First-principles data

r²SCAN+rVV10 run on Hg3GeO2F6 in No. 164 finished: hole effective mass in the ab plane = 3.2 m0, m_h* along c = 10 m0
r²SCAN+rVV10 run on RbTbSnBr6 in No. 149 finished: hole effective mass in the ab plane = 4.8 m0, m_h* along c = 5.1 m0
r²SCAN+U+rVV10 run on K2TlTiBr6 in No. 2 finished: effective mass of holes in a direction inclined at 4° to [10−1] = 3.2 m0, effective mass of holes in a direction inclined at 17° to [011] = 5.7 m0, effective mass of holes in a direction inclined at 14° to [1−11] = 14 m0
r²SCAN run on BaIrF6 in No. 148 finished: hole effective mass in the ab plane = 26 m0, m_h* along c = 18 m0
r²SCAN run on BaZr4(PO4)6 in No. 148 finished: hole effective mass in the ab plane = 21 m0, m_h* along c = 16 m0
r²SCAN+rVV10 run on Rb3PrSm2Se6 in C2/m finished: hole effective mass along the a axis = 0.56 m0, effective mass of holes in the b direction = 0.56 m0, effective mass of holes along c* = 3.1 m0
r²SCAN run on Ca2ZnAs2 in No. 36 finished: hole effective mass along the a axis = 0.29 m0, effective mass of holes in the b direction = 0.70 m0, m_h* along c = 1.2 m0
r²SCAN+U+rVV10 run on Rb3LiCo2Br8 in No. 164 finished: hole effective mass in the ab plane = 4.0 m0, m_h* along c = 19 m0
r²SCAN+rVV10 run on Cs2PtAs2S6 in No. 147 finished: hole effective mass in the ab plane = 1.1 m0, m_h* along c = 14 m0
r²SCAN run on MnSn3S6 in No. 11 finished: hole effective mass at 2 degrees from the crystallographic c direction = 2.5 m0, effective mass of holes in the b direction = 2.7 m0, hole effective mass m_h* at 2° from the (100) normal = 11 m0
r²SCAN+rVV10 run on CsH2ICl8 in P-1 finished: effective hole mass along a direction tilted 11° from the normal to the a–b plane = 3.3 m0, hole effective mass at 9° from the a axis = 5.2 m0, hole effective mass at 10° from the normal to the ac plane = 13 m0
r²SCAN+rVV10 run on Tl2Au2UTe4 in No. 12 finished: effective mass of holes in the b direction = 0.47 m0, effective mass of holes in a direction inclined at 3° to [10−1] = 20 m0
r²SCAN run on Cs4RbK3F8 in No. 166 finished: hole effective mass in the ab plane = 5.0 m0, m_h* along c = 5.2 m0
r²SCAN+rVV10 run on C14H14O2S in No. 7 finished: hole effective mass m_h* at 18° from the (100) normal = 4.0 m0, hole effective mass at 18 degrees from the crystallographic c direction = 5.7 m0, effective mass of holes in the b direction = 6.3 m0
r²SCAN+U run on U2AmO6 in No. 3 finished: hole effective mass m_h* at 5° from the (100) normal = 3.3 m0, effective mass of holes in the b direction = 4.3 m0, hole effective mass at 5 degrees from the crystallographic c direction = 8.5 m0
r²SCAN+rVV10 run on K4InCl5 in No. 12 finished: effective mass of holes in the b direction = 7.2 m0, effective mass of holes in a direction inclined at 21° to [101] = 17 m0, effective mass of holes in a direction inclined at 2° to [10−1] = 32 m0